DFT results

As$_2$MgP$_2$ (P2$_1$/c) was studied in HSE06, where its mean distance from P to its 2 nearest neighbours equals 2.276 Å and its mean distance from As to its 2 nearest neighbours equals 2.307 Å.
Within r2SCAN, Sr2Al2Si2P3N3 (P1) is found to have a mean distance from P to its 2 nearest neighbours of 2.299 Å.